DFT results

Compound & Symmetry & Theory & Remark & Energy of mixing from PtSiS3 and PtSiO3 in the C2/m structure [meV/atom] \\
\hline
Pt2Si2S3O3 & Cm & rSCAN & doubtful: it includes the strain energy of another functional's geometry & 3.961 \\